Calculated properties

monoclinic zirconia(110) covered by niobium(100), fit 3; r2SCAN+rVV10 (remark: this method failed a lab check: work of separation); work of separation: 2.16 J/m²
monolayer PtTeS stacked on monolayer Mo₀.₅W₀.₅Se₂; HSE06 with r2SCAN's spin-orbit shift (remark: unreliable, as it has next to no gap); theoretical lower sheet's gap: 1.76 eV; theoretical upper sheet's gap: 1.23 eV